First-principles data

We ran PBEsol ΔSCF on r2SCAN+rVV10 geometries on a surface Hf atom (bonded to 6 O, and to N of the adsorbate; 1.0 Å below the adsorbate-free surface's top heavy atom; one of 2 alike) beside the adsorbed product of the step O-H* + ZrCp(NMe2)3 → O-Zr(C5H5)(NMe2)2* + HNMe2 on hydroxyl-covered monoclinic HfO2(001) with a bridging OH density of 7.6 × 10¹⁴ cm⁻² (coverage = 0.95/nm2) (remark: its lab check passed, but had no case like this; its calibration, in a metal, may not carry over; the product may have lower forms; less sure for a transition metal in a compound) and found that its BE(Hf 4f7/2) relative to E_vac of the surface prior to adsorption (single-line experimental calibration) is 21.08 eV.